Simulation summary

## Ag2CoBi (Fm-3m, #225)
r²SCAN results
volume: 19.6 Å³/atom